Simulation summary

Au4ZnGe [Fddd, orthorhombic] by PBEsol → lattice constant a 6.265 Å, lattice constant b 9.049 Å, lattice constant c 14.69 Å
(100)-oriented Ag3AsS4 surface [Pmn21, orthorhombic], 7.7 Å thick by r²SCAN+D3(BJ)-ATM → electron affinity 4.1 eV
Mg2YPd3 [P4/mmm, tetragonal] by PBEsol → density of states within about 0.4 eV of the Fermi level 0.428 states/eV per atom
Mn2Co4AlGe [R-3m, rhombohedral], Cd-on-Mn substitution, 1 of 8 replaced by WC → density of states within about 0.4 eV of the Fermi level 0.652 states/eV per atom, spin polarisation near the Fermi level 39.41 %, net spin moment of the cell 31.92 μB, largest spin moment on one atom 2.960 μB
CaZn11 [I41/amd, tetragonal], Mg-on-Zn substitution (site 1 of 3), 1 of 22 replaced by PET-OMat-S (machine-learned potential) → substitution energy -0.3 eV
ordered CdS0.2Te0.8 [R3m, rhombohedral] by r²SCAN → formation energy -0.6 eV/atom
(010)-oriented BaCuSn surface [C2/m, monoclinic], 4.4 Å thick by N12 (remark: doubtful: it includes the strain energy of another functional's geometry) → surface energy 0.7 J/m2
Ca3Ni2Sn4 [C2/m], (010) surface, 9.1 Å film by BEEF-vdW → density of states within about 0.2 eV of the Fermi level 0.643 states/eV per atom
(110)-oriented Hf4CoAg surface [P4/mmm, tetragonal], 6.7 Å thick by mBEEF (remark: doubtful: it includes the strain energy of another functional's geometry) → surface energy 2.0 J/m2
clinopyroxene MgGeO3 [C2/c, monoclinic], Ni-on-Mg substitution (site 1 of 2), 1 of 8 replaced by r²SCAN → substitution energy 3.9 eV
(100)-oriented KLiZnTe2 surface [C2/m, monoclinic], 6.0 Å thick by optB86b-vdW → ionization potential 3.9 eV
InGa3Se4, Al substituting for Ga (site 3 of 3) in a sheet, 1 in 12 by vdW-DF3-opt2 (remark: doubtful: it includes the strain energy of another functional's geometry) → substitution energy -0.5 eV
chalcopyrite BeSiP2 by PBEsol → elastic constant C44 84.87 GPa, Poisson's ratio (Hill average) 0.213, longitudinal speed of sound in a polycrystal 8.775 km/s, transverse speed of sound in a polycrystal 5.301 km/s, elastic Debye temperature 684.3 K
K8CaSe9 [P1, triclinic], two dopants in close proximity by r²SCAN → calculated gap between filled and empty levels 0.000 eV
TaNb2Mo5 [I4/mmm], (100) surface, 4.5 Å film by PBEsol → work function 4.5 eV
TiMo3W2PtAl [Pm, monoclinic] by EAM (force field) → shear modulus (Hill average) 96.47 GPa, Young's modulus (Hill average) 255.5 GPa, highest zone-centre vibration of the computed cell 390.3 cm⁻¹, energy of mixing from TiMo5PtAl and TiW5PtAl in the Pmm2 structure 2.712 meV/atom, Poisson's ratio (Hill average) 0.324, longitudinal speed of sound in a polycrystal 5.653 km/s
Hf2STe3 [Pm], P substituting for Te (site 2 of 3), 1 in 12 by rVV10 → substitution energy 0.6 eV
K2Mg2CuAgSe4 [P-1, triclinic] by LDA (remark: doubtful: it includes the strain energy of another functional's geometry) → formation energy -0.9 eV/atom
In2GaN3 [R3, rhombohedral], neutral In-site vacancy (site 1 of 2), 24-atom simulation cell, with respect to the elemental phases by HSE06 (remark: doubtful: it includes the strain energy of another functional's geometry) → formation energy 6.1 eV
(010)-oriented SrZrPdTe3 surface [P21/m, monoclinic], 4.1 Å thick by HSE06 → ionization potential 5.2 eV
ZrTiTe4 [P2/m], Bi substituting for Zr, 1 in 4 by r²SCAN+rVV10+SOC (remark: doubtful: it includes the strain energy of another functional's geometry) → substitution energy 3.2 eV
Rb2Li2ZrTe4 [C2], neutral Zr-on-Li antisite (site 2 of 2), 36-atom cell, from the pure elements by r²SCAN → formation energy 1.4 eV
Fe2Co3, (0001) surface slab, ~10 Å thick ({111} of the parent cubic lattice), outermost Fe replaced by Ni by LDA → work function 5.3 eV
SrPdMnGe2 [I-4m2] by HSE06 → magnetic moment 0.8 μB/atom